Calculated properties

compound; system; functional; remark; log10 per-bond rate (s⁻¹, equilibrated with 1 bar of gas, 25 °C)
non-crystalline Hf₂Si₂O₅N₂; reaction Si-O + HBr → Si-Br + H-O of one molecule with one Si-O bond, at a typical Si–O–Si linkage of 129°, breaking bond 1.67 Å, target Si bonded to 2 O and 2 N, leaving O to 2 Si; transition-state theory on r2SCAN+rVV10; "not checked against measurements; a learned potential made the glass; other bonds change too; may be several orders of magnitude too high; the search is unsure in glasses with a metal; the highest of 2 saddles; no tunnelling or back reaction"; -30.4